Calculated properties

## hydroxylated wurtzite ZnO(0001), with 5.6 bridging OH per nm², surface Zn atom (bonded to 4 O; 1.3 Å below the adsorbate-free surface's top heavy atom; one of 2 alike) beside the adsorbed product of the step O-ZnEt* + O3 → O-Zn(OOOEt)* (earlier: ZnEt2 binds at O-H and loses Et as C2H6), coverage 0.92 per nm²
r²SCAN on r²SCAN+rVV10 geometries results
remark: the slab has an unscreened polarization field; the product may have lower forms
ground-state Bader charge of Zn: 1.27 e
final-state Bader charge of Zn, including the core-hole charge: 1.81 e
spread of the Zn 2p3/2 initial-state shifts across like atoms (highest minus lowest): 0.18 eV

## bare a-InGaZnO4 surface, surface Zn atom (bonded to 3 O, and to O of the adsorbate; 1.6 Å below the adsorbate-free surface's top heavy atom) beside intact adsorbed W(CO)6, adsorbate coverage of 0.86 per nm²
r²SCAN on r²SCAN+rVV10 geometries results
remark: one small patch, and a learned potential made the glass; a bond of the surface opens
ground-state Bader charge of Zn: 1.34 e
final-state Bader charge of Zn, including the core-hole charge: 1.94 e